Calculated properties

crystal; symmetry; system; method; remark; result
baddeleyite-type hafnium dioxide; -; Rh substitutional on Hf, μ_tot(q = -1) = 0 μB, μ_tot(q = -2) = 1 μB; DD-r2SCAN; such values missed their lab check; "vertical optical emission energy, conduction band to defect, charge -1 before capture 0.73 eV; vertical optical ionization energy, electron to the conduction band, initial charge state -2 3.53 eV"
β-silicon nitride; P6₃/m; P substitutional on N, 3-fold Si-coordinated N site, mean distance 1.74 Å, total magnetic moment 1 μB for q = +1 and 0 μB for q = 0, metastable configuration for q = +1; HISS; "one charge is never the lowest (negative U); such values missed their lab check"; "vertical optical emission energy, conduction band to defect, charge +1 before capture 4.22 eV; vertical optical ionization energy, electron to the conduction band, initial charge state 0 6.44 eV; vertical emission energy for radiative hole capture at charge state 0 0.19 eV; optical ionization energy (vertical) for hole detrapping from charge +1 2.41 eV"
4H-silicon carbide; -; Cr substitutional on Si, k configuration on the Si sublattice, M(q = -1) = 3 μ_B, M(q = -2) = 4 μ_B; HISS; such values missed their lab check; "vertical optical emission energy, conduction band to defect, charge -1 before capture 0.06 eV; vertical optical ionization energy, electron to the conduction band, initial charge state -2 0.86 eV; vertical emission energy for radiative hole capture at charge state -2 2.82 eV; optical ionization energy (vertical) for hole detrapping from charge -1 3.63 eV"
gallium(III) nitride; -; Cu substitutional on Ga, μ_tot(q = +1) = 3 μB, μ_tot(q = 0) = 2 μB; HISS; such values missed their lab check; "vertical optical emission energy, conduction band to defect, charge +1 before capture 3.15 eV; optical ionization energy (vertical) for hole detrapping from charge +1 0.90 eV"